Computed values

1. elementary step CH2C(O)CHC(CH2)O* → CH2C(O)CHC(CH)O* + H* on CO-covered Ru(0001) with 3.9 preadsorbed CO per nm², A = 1.02 nm²: harmonic transition-state theory on RPBE//rev-vdW-DF2 log10 of the forward rate coefficient in s⁻¹ at 200 °C 4.9, log10 of the forward rate coefficient in s⁻¹ at 300 °C 6.4, log10 of the forward rate coefficient in s⁻¹ at 400 °C 7.5, log10 of the reverse rate coefficient in s⁻¹ per surface site at 300 °C, for unit coverages of the reacting species 6.7
2. CH3NH2(ads) → CH3NH(ads) + H(ads) on the Mo(111) surface: harmonic transition-state theory on optB88-vdW//rev-vdW-DF2 (remark: the same calculation in rev-vdW-DF2 missed its lab check on barriers) log10 of the forward rate coefficient in s⁻¹ at 200 °C 5.6, log10 of the forward rate coefficient in s⁻¹ at 300 °C 6.8, log10 of the forward rate coefficient in s⁻¹ at 400 °C 7.6, log10 of the reverse rate coefficient in s⁻¹ per surface site at 300 °C, for unit coverages of the reacting species 0.1, reactive sticking coefficient at 300 °C (log10) 0.0
3. reaction IrCp(CO)* → Ir(Cp)* + CO* on Ir(111): harmonic transition-state theory on RPBE//rev-vdW-DF2 log10 of the forward rate coefficient in s⁻¹ at 200 °C 12.2, log10 of the forward rate coefficient in s⁻¹ at 300 °C 12.3, log10 of the forward rate coefficient in s⁻¹ at 400 °C 12.3, log10 of the reverse rate coefficient in s⁻¹ per surface site at 300 °C, for unit coverages of the reacting species 6.7
4. the reaction Rh(PF3)* → Rh* + PF3* on Rh(111): harmonic transition-state theory on optB88-vdW//rev-vdW-DF2 (remark: the same calculation in rev-vdW-DF2 missed its lab check on barriers) log10 of the forward rate coefficient in s⁻¹ at 200 °C 10.8, log10 of the forward rate coefficient in s⁻¹ at 300 °C 11.1, log10 of the forward rate coefficient in s⁻¹ at 400 °C 11.2, log10 of the reverse rate coefficient in s⁻¹ per surface site at 300 °C, for unit coverages of the reacting species 10.7